compound & case & method & remark & energy of the parent bulk crystal relative to the bulk monoclinic (P21/c) phase [meV per cation] \\
\hline
free-standing HfO2 slab (parent phase: tetragonal P42/nmc, orientation: (110), cation layers: 4) & hkl for a 3.6 × 3.6 × 5.2 Å cell, adsorbate-free, in-plane cell optimized, symmetry enforced, areas quoted as cleaved & PBEsol on r2SCAN+rVV10 geometries & not checked against measurements & 134.8 \\
free-standing Hf0.5Zr0.5O2 slab (parent phase: non-polar orthorhombic Pbcn, orientation: (101), cation layers: 3) & indexed with a = 4.9 Å, b = 5.7 Å, c = 5.2 Å, alternating Hf/Zr layers, no adsorbates & PBEsol on r2SCAN+rVV10 geometries & not checked against measurements & 146.2 \\
free-standing ZrO2 slab (parent phase: non-polar orthorhombic Pbcn, orientation: (111), cation layers: 5) & reference cell for hkl: 5.0 × 5.6 × 5.2 Å, adsorbate loading per face: 2 H2O per 48 Å² & PBEsol on r2SCAN+rVV10 geometries & not checked against measurements & 159.5 \\